Computed values

Formula	Case	Functional	Remark	QCC C_Q for Zn-67 [MHz]	Quadrupole asymmetry parameter η
a-InGaZnO4 obtained at a quenching rate of 270 K ps⁻¹	Zn atom (bonded to 5 O; 3.60 Å from the defect) at interstitial H (charge +1; as a hydroxyl; nearest metals Ga at 2.4 Å, In at 2.6 Å, In at 2.8 Å, Zn at 2.9 Å and Ga at 3.1 Å)	r2SCAN meta-GGA	such values missed their lab check; a learned potential made the glass	28.0	0.56